Computed values

With PBEsol ΔSCF on r²SCAN+rVV10 geometries, we obtain for a surface Zr atom (bonded to 6 O, and to Cl of the adsorbate; 1.7 Å below the adsorbate-free surface's top heavy atom) beside reacted HfCp2Cl2 (split into C10H10ClHf (on O) and Cl (on Zr)) on hydroxylated monoclinic ZrO2(-111), with 4.5 bridging OH per nm² (coverage 0.75 per nm²) (remark: its lab check passed, but had no case like this; its calibration, in a metal, may not carry over; other products may be lower; less sure for a transition metal in a compound) a BE(Zr 3d5/2) relative to E_vac of the surface prior to adsorption (single-line experimental calibration) of 185.87 eV.
With PBEsol ΔSCF on r²SCAN+rVV10 geometries, we obtain for a Zr atom (bonded to 4 Cl, and to O of the surface) of intact adsorbed ZrCl4 on α-quartz SiO2(10-10) with 7.6 vicinal silanols per nm² (coverage 0.76 per nm²) (remark: its lab check passed, but had no case like this; its calibration, in a metal, may not carry over; less sure for a transition metal in a compound) a BE(Zr 3d5/2) relative to E_vac of the surface prior to adsorption (single-line experimental calibration) of 187.99 eV.